{"formula": "cesium cadmium tin telluride Cs₂Cd₂SnTe₄", "sg": "C2/m", "case": "(010)-oriented surface, 4.6 Å slab", "xc": "PBEsol", "surface energy γ [J m⁻²]": 0.26}
{"formula": "zirconium nickel germanide Zr₄NiGe", "sg": "I422", "case": "(100)-oriented surface, 13.0 Å slab", "xc": "PBEsol", "surface energy γ [J m⁻²]": 2.21}
{"formula": "NbRuRhAl", "sg": "P4mm", "case": "(110) surface, 6.3 Å film", "xc": "vdW-DF3-opt2", "remark": "doubtful: it includes the strain energy of another functional's geometry", "surface energy γ [J m⁻²]": 2.32}
{"formula": "Rh2O3(II)-type iron(III) oxide", "sg": "Pbcn", "case": "(100)-oriented surface, 10.3 Å slab", "xc": "PBEsol", "remark": "doubtful", "surface energy γ [J m⁻²]": 1.02, "measured": "Fe2O3 (haematite, R-3c): mean surface energy 1.357 J/m² (surface free energy in vacuo)"}
{"formula": "yttrium copper sulfide YCuS₂", "sg": "P3m1", "case": "(11-20)-oriented surface, 7.7 Å slab", "xc": "HSE06", "surface energy γ [J m⁻²]": 0.66}
{"formula": "intermetallic Nb₂PdAl₃", "sg": "P6₃/mmc", "case": "(10-10)-oriented surface, 9.0 Å slab", "xc": "MACE-MPA-0 (machine-learned potential)", "surface energy γ [J m⁻²]": 1.84}
{"formula": "gold gallium selenide AuGaSe₂", "sg": "I-42m", "case": "(101)-oriented surface, 10.3 Å slab", "xc": "r2SCAN+D3(BJ)-ATM+SOC", "remark": "doubtful: it includes the strain energy of another functional's geometry", "surface energy γ [J m⁻²]": 0.36}
{"formula": "intermetallic Ti₅WCo₄", "sg": "P4/mmm", "case": "(110)-oriented surface, 8.5 Å slab", "xc": "HISS", "remark": "doubtful: it includes the strain energy of another functional's geometry", "surface energy γ [J m⁻²]": 2.20}
{"formula": "palladium bismuth arsenide Pd₄BiAs₃", "sg": "Imm2", "case": "(100)-oriented surface, 9.7 Å slab", "xc": "PBEsol", "surface energy γ [J m⁻²]": 0.84}
{"formula": "cobalt chromium selenide CoCr₂Se₄", "sg": "C2/m", "case": "(110)-oriented surface, 3.4 Å slab", "xc": "HSE06", "remark": "doubtful: it includes the strain energy of another functional's geometry", "surface energy γ [J m⁻²]": 0.52}
{"formula": "calcium gallium iodide CaGaI₃", "sg": "C2/m", "case": "(110)-oriented surface, 6.5 Å slab", "xc": "r2SCAN", "surface energy γ [J m⁻²]": 0.16}
{"formula": "MoNaO₃F", "sg": "P2₁/m", "case": "(010)-oriented surface, 7.4 Å slab", "xc": "PET-MAD-S 1.6 (machine-learned potential)", "surface energy γ [J m⁻²]": 0.39}
{"formula": "AuSrSbSe₃", "sg": "P2₁/m", "case": "(010)-oriented surface, 8.0 Å slab", "xc": "rMS-RPBEl", "remark": "doubtful: it includes the strain energy of another functional's geometry", "surface energy γ [J m⁻²]": 0.01}
{"formula": "intermetallic Nb₄Ni", "sg": "Fmmm", "case": "(010)-oriented surface, 8.6 Å slab", "xc": "SOGGA", "remark": "doubtful: it includes the strain energy of another functional's geometry", "surface energy γ [J m⁻²]": 2.51}
{"formula": "intermetallic Mg₂Au₉", "sg": "C2/m", "case": "(001)-oriented surface, 18.7 Å slab", "xc": "MS1", "remark": "doubtful: it includes the strain energy of another functional's geometry", "surface energy γ [J m⁻²]": 1.16}
{"formula": "ruthenium bismuth oxide RuBiO₄", "sg": "P2₁/c", "case": "(001)-oriented surface, 7.3 Å slab", "xc": "HSE06", "remark": "doubtful: it includes the strain energy of another functional's geometry", "surface energy γ [J m⁻²]": 0.47}
{"formula": "WGeAs", "sg": "C2/m", "case": "(010)-oriented surface, 6.5 Å slab", "xc": "r2SCAN", "surface energy γ [J m⁻²]": 1.78}
{"formula": "niobium gallium carbide", "sg": "R-3m", "case": "(11-20)-oriented surface, 6.2 Å slab", "xc": "r2SCAN+D3(BJ)-ATM", "remark": "doubtful: it includes the strain energy of another functional's geometry", "surface energy γ [J m⁻²]": 2.65}
{"formula": "barium tin telluride BaSn₂Te₃", "sg": "P-3m1", "case": "(10-10)-oriented surface, 15.9 Å slab", "xc": "r2SCAN", "remark": "doubtful: it includes the strain energy of another functional's geometry", "surface energy γ [J m⁻²]": 0.32}
{"formula": "CaF2", "sg": "Fm-3m", "case": "(311) surface, 4.9 Å film", "xc": "PBEsol", "surface energy γ [J m⁻²]": 1.04, "measured": "CaF2 (fluorite, Fm-3m): surface energy 0.45 J/m² (controlled cleavage)"}
{"formula": "calcium titanium nitride CaTi₂N₃", "sg": "Immm", "case": "(010)-oriented surface, 10.3 Å slab", "xc": "PET-MAD-S 1.6 (machine-learned potential)", "surface energy γ [J m⁻²]": 1.27}
{"formula": "ZnAcPO", "sg": "P4/nmm", "case": "(100)-oriented surface, 6.1 Å slab", "xc": "SevenNet-l3i5 (machine-learned potential)", "surface energy γ [J m⁻²]": 0.86}
{"formula": "intermetallic Zr₃Au₂Zn₄", "sg": "C2/m", "case": "(001)-oriented surface, 7.0 Å slab", "xc": "PBEsol", "surface energy γ [J m⁻²]": 1.52}
{"formula": "ordered InP₀.₅Sb₀.₅", "sg": "P-3m1", "case": "(10-10)-oriented surface, 3.4 Å slab", "xc": "PBEsol+D3(BJ)", "remark": "doubtful: it includes the strain energy of another functional's geometry", "surface energy γ [J m⁻²]": 0.85}
{"formula": "hafnium zirconium nitride Hf₃Zr₆N", "sg": "Cmc2₁", "case": "(010)-oriented surface, 8.4 Å slab", "xc": "LDA", "remark": "doubtful: it includes the strain energy of another functional's geometry", "surface energy γ [J m⁻²]": 1.92}
{"formula": "SbP5", "sg": "P21/m", "case": "(001) surface, 5.4 Å film", "xc": "r2SCAN+SOC", "remark": "doubtful: it includes the strain energy of another functional's geometry", "surface energy γ [J m⁻²]": 0.33}
{"formula": "Ag3Al", "sg": "C2/c", "case": "(001) surface, 7.0 Å film", "xc": "r2SCAN+D3(BJ)", "surface energy γ [J m⁻²]": 1.24}
{"formula": "SrRa₂Po₃", "sg": "P-3m1", "case": "(10-10)-oriented surface, 13.1 Å slab", "xc": "PET-MAD-S 1.6 (machine-learned potential)", "remark": "doubtful: the cell's symmetry or starting geometry may have kept it from a lower structure", "surface energy γ [J m⁻²]": 0.68}
{"formula": "manganese silicide Mn₅Si", "sg": "P4/mmm", "case": "(110)-oriented surface, 5.8 Å slab", "xc": "r2SCAN", "remark": "doubtful", "surface energy γ [J m⁻²]": 1.28}
{"formula": "BaIr2", "sg": "P4332", "case": "(001) surface, 8.4 Å film", "xc": "SevenNet-l3i5 (machine-learned potential)", "surface energy γ [J m⁻²]": 1.30}
{"formula": "HgZnTe2", "sg": "Pmn21", "case": "(100) surface, 4.4 Å film", "xc": "HISS+SOC", "remark": "doubtful: it includes the strain energy of another functional's geometry", "surface energy γ [J m⁻²]": 0.17}
{"formula": "LaSO", "sg": "Cmce", "case": "(110)-oriented surface, 10.7 Å slab", "xc": "r2SCAN", "surface energy γ [J m⁻²]": 0.97}